Simulation summary

| crystal | symmetry | system | functional | calculated band gap [eV] | expt. |
|---|---|---|---|---|---|
| Sn7Se4Te3 | R3m | - | HSE06 | 0.00 | - |
| LuAlTa2O8 | P2/m | cell parameters taken from ScAlTa2O8 | HSE06 | 3.94 | - |
| B19′ NiTi | - | - | AM05 | 0.00 | band gap 0 eV (martensite, metallic, no gap) |
| ScInAl2N4 | P2/m | +2% equibiaxial strain in (001), other strain components zero | HSE06 | 3.09 | - |